Computed values

MgH2MoO5 (space group P-1) / DFT (PBEsol) / electron band mass 3.19 m_e
NiCu (space group P4/nmm), (001) surface, 7.0 Å film / PET-OMat-S (machine-learned potential) / surface energy per unit area 1.66 J m-2
MgS (magnesium sulfide) (space group P6_3mc), Cu-for-Mg substitution (Cu_Mg) (site 1 of 2), 1 in 16 / DFT (PBEsol) / cell spin magnetic moment 1 μ_B / largest local magnetic moment (spin contribution) 0.385 μ_B
ordered Sn0.25Si0.75(11-20) surface (space group R3m), 6.0 Å film, hydrogen-capped / DFT (PBEsol) / conduction band minimum below the vacuum level 3.42 eV
PtAu (space group P4/mmm) / PW91 / volume per atom 16.9 Å³/atom
Al2GeSiO7(010) surface (space group Cm), 7.8 Å film / MACE-MPA-0+D3(BJ) (machine-learned potential) / surface energy per unit area 1.84 J m-2
AgAlTe2 (space group I-42d) / r2SCAN meta-GGA / VRH shear modulus G 17.79 GPa / Young's modulus E in the Hill approximation 47.44 GPa / second-order elastic constant C11 63.63 GPa / second-order elastic constant C12 38.57 GPa / second-order elastic constant C13 40.52 GPa / second-order elastic constant C33 60.10 GPa
ordered InAs0.5P0.5 (space group P3m1) / r²SCAN+rVV10 / theoretical electronic band gap 0.57 eV